{"formula": "gaseous BCpMe2⁻", "case": "doublet, anion of: (cyclopentadienyl)dimethylborane", "xc": "ωB97X-D3(BJ)", "stockholder (Hirshfeld) charge on B [e]": 0.02, "Hirshfeld charge of the cyclopentadienyl ligand [e]": -0.62, "least positive methyl ligand charge (Hirshfeld) [e]": -0.21, "most positive Hirshfeld ligand charge q(CH3) [e]": -0.20, "spin population (Hirshfeld) of the boron atom": 0.16, "Hirshfeld spin population ρs(Cp)": 0.79}
{"formula": "gaseous BMe2(CH2Ph)", "case": "name: (benzyl)dimethylborane", "xc": "ωB97X-D3(BJ)", "stockholder (Hirshfeld) charge on B [e]": 0.20, "Hirshfeld fragment charge per coordinated methyl group [e]": -0.07, "Hirshfeld charge on the benzyl ligand [e]": -0.07}